| Crystal | Space group | Theory | Lowest ω_opt(Γ) (< 0 if imaginary) [cm^-1] |
|---|---|---|---|
| TaMo2Si3 | Amm2, No. 38 | SevenNet-l3i5 (machine-learned potential) | -96.47 |